Calculated properties

Formula	Symmetry	Functional	Remark	Magnetic moment [μB/atom]	experiment
Ta5W2B12	Immm	DFT-PBE	-	0.00	-
TaPtIn	F-43m	DFT-r2SCAN	-	0.00	-
tetragonal BaMnBiAs	I4/mmm, #139	DFT-r2SCAN	-	0.00	-
orthorhombic Na2NpO4	Cmmm, #65	DFT-r2SCAN	-	0.00	-
tetragonal Rb3BiF6	I4/m, #87	DFT-r2SCAN	-	0.00	-
KRu2Si2	I4/mmm	DFT-PBE	-	0.00	-
Hf3Zr5Si8O32	C222	DFT-r2SCAN	-	0.00	-
rhombohedral NaNiF3	R3, #146	DFT-r2SCAN	-	0.00	NaNiF3 (phase not stated): saturation moment per atom 0.0118 μB (in a saturating field, 77 K, weak ferromagnetic moment of canted antiferromagnet)
rhombohedral Sc2ZrC2Cl2	R-3m, #166	r2SCAN+rVV10	-	0.00	-
marcasite FeS2	-	DFT-r2SCAN	-	0.00	-
triclinic (H3O)HSO4	P1, #1	r2SCANh	-	0.00	-
hexagonal La2Ni2I	P-6m2, #187	DFT-r2SCAN	-	0.00	-
tetragonal KEuCo2O6	P4/mmm, #123	DFT-r2SCAN	-	0.08	-
tetragonal Ba4Mn2Ti3As2O9	I4mm, #107	r2SCAN+rVV10	-	0.00	-
Na3Sr9P7	P-6	DFT-r2SCAN	-	0.00	-
cubic NO2	Im-3	r2SCAN+rVV10	-	0.00	-
gamma-Pb3V2O8	-	DFT-PBE	-	0.00	-
tetragonal KCdInAs2	I-4m2, #119	r2SCAN+rVV10	-	0.00	-
Na3AgO2	R-3c	r2SCAN+rVV10	-	0.00	-
tetragonal Zr2Co	I4/mcm, #140	DFT-PBE	-	0.00	-
PmPaO4	I41/amd	DFT-r2SCAN	4f moments left out	0.00	-
hexagonal Cr4Be3	P6/mmm, #191	DFT-PBE	-	0.00	-
monoclinic Co2O3	Pm, #6	r2SCAN+U	-	0.00	-
Cs2Al2O(AsO4)2	P-1	DFT-r2SCAN	-	0.00	-